Simulation summary

We ran DFT (r2SCAN) on an O atom (bonded to 2 In and 1 Ga; to 2 In and 2 Ga without the defect; 3.28 Å from the defect) at an O vacancy holding one H (charge +1; as H on metal; the missing O was bonded to 1 Ga and 3 Zn; nearest metals Zn at 1.8 Å, Zn at 1.9 Å, Zn at 2.6 Å, Ga at 3.0 Å and In at 3.4 Å) in amorphous form of InGaZnO4 (remark: not checked against measurements; a learned potential made the glass; without the cell's charged background, about 0.2 eV higher per unit of positive charge; with the core hole its sign may differ) and found that its initial-state ΔBE(O 1s) vs. the O mean in the defect-free film is -0.14 eV and its defect-induced initial-state shift in the O 1s binding energy of the same atom is -0.05 eV.